Mo2W(010) (space group Fmmm), film thickness 11.1 Å by DFT (r2SCAN) => D(E) averaged from about 0.2 eV below to about 0.2 eV above EF 0.695 states/eV per atom